{"formula": "Mo(110), with half a layer of O in threefold hollows (2×1)", "case": "surface Mo atom (bonded to H, O and 10 Mo, and to S of the adsorbate; 1.1 Å below the adsorbate-free surface's top heavy atom) beside reacted MeSH (split into CH3S (on Mo) and H (on Mo)), coverage 0.89 per nm²", "xc": "r2SCAN on r2SCAN+rVV10 geometries", "remark": "other products may be lower", "Bader charge of Mo (ground state) [e]": 0.65, "Bader charge of Mo (with the core hole, counting its charge) [e]": 0.18}